| compound | symmetry | functional | result |
|---|---|---|---|
| rhombohedral SrEuCa12 | R-3 | LDA (VWN) | average DOS within approximately ±0.4 eV of the Fermi level 1.589 states/eV per atom; spin polarization near the Fermi level 14.24 %; maximum atom-resolved spin moment 6.884 μ_B |
| cubic Ti3Sn | Pm-3m | PBEsol | average DOS within approximately ±0.4 eV of the Fermi level 1.466 states/eV per atom |